DFT results

formula & space group & case & theory & remark & result \\
\hline
Ru4ZrSi3 & P4/mmm & on the lattice of ZrRu4Al3 & TM & - & density of states within about 0.2 eV of the Fermi level 0.182 states/eV per atom \\
Ga6ScMg & P4/mmm & - & r2SCAN+D3(BJ) & - & density of states within about 0.2 eV of the Fermi level 0.416 states/eV per atom \\
Pt2ReTi3 & P4/mmm & - & r2SCAN & - & density of states within about 0.2 eV of the Fermi level 0.864 states/eV per atom \\
Nb2Ta2CN & P-3m1 & - & PBEsol & - & density of states within about 0.2 eV of the Fermi level 0.374 states/eV per atom; shear modulus (Hill average) 128.3 GPa; Young's modulus (Hill average) 331.0 GPa; elastic constant C11 458.9 GPa; elastic constant C12 156.1 GPa; elastic constant C13 166.6 GPa \\
GaMo & Cmcm & - & BEEF-vdW & - & density of states within about 0.2 eV of the Fermi level 0.880 states/eV per atom; mean Fermi velocity 3.354 10⁵ m/s \\
Pd2W & Immm & - & LDA & - & density of states within about 0.2 eV of the Fermi level 0.564 states/eV per atom; mean Fermi velocity 5.017 10⁵ m/s; shear modulus (Hill average) 128.7 GPa; Young's modulus (Hill average) 336.4 GPa; Poisson's ratio (Hill average) 0.307; longitudinal speed of sound in a polycrystal 5.478 km/s \\
RuZr2 & I4/mmm & - & HSE06 & - & density of states within about 0.2 eV of the Fermi level 0.733 states/eV per atom; mean Fermi velocity 4.221 10⁵ m/s \\
ordered Hf0.5Zr1.5Pt & P4mm & - & r2SCAN+SOC & - & density of states within about 0.2 eV of the Fermi level 0.518 states/eV per atom \\
Zn2NiSi & I4/mmm & on the lattice of NiCu2Si & HSE06 & doubtful: the cells may be in different spin or electronic states, so their differences needn't come from the stated change & density of states within about 0.2 eV of the Fermi level 0.203 states/eV per atom; spin polarisation near the Fermi level 7.32 %; largest spin moment on one atom 0.210 μB \\
ordered W0.5Mo0.5Pt & Pmmm & on the lattice of WMoRh2 & LAK & - & density of states within about 0.2 eV of the Fermi level 0.878 states/eV per atom \\
Mo5Zr & Cmmm & - & r2SCAN & - & density of states within about 0.2 eV of the Fermi level 0.461 states/eV per atom; Drude plasma energy (mean over directions) 6.253 eV; resistivity times mean free path, ρλ (mean over directions) 9.979 10⁻¹⁶ Ω m² \\
Al3RhY3Ge2 & P-62m & - & HSE06 & - & density of states within about 0.2 eV of the Fermi level 0.221 states/eV per atom \\